Computed values

* clean Mo(110) surface versus an a-SiO<sub>2</sub> surface with 4.1 OH groups per nm², initial uptake of tetrakis(dimethylamido)molybdenum after the inhibitor aniline (100 Pa; a layer with a one-molecule gap in each cell wherever it stays), precursor at 10 Pa: transition-state theory on rev-vdW-DF2//r²SCAN+rVV10 (no better than guessing on published processes) (remark: this method missed its lab check on sticking probabilities; first steps on ideal surfaces, not a film's selectivity; one patch of a glass that a learned potential made; the slab has a lower form; this approach missed its lab check on selectivity; uptake on Mo(110) may be too high; uptake on SiO2 may be too high) log10 of the uptake selectivity for Mo(110) over SiO<sub>2</sub> (ratio of rates) at 150 °C -2.6, log10 of the uptake selectivity for Mo(110) over SiO<sub>2</sub> (ratio of rates) at 250 °C -3.9, log10 of the uptake selectivity for Mo(110) over SiO<sub>2</sub> (ratio of rates) at 350 °C -4.7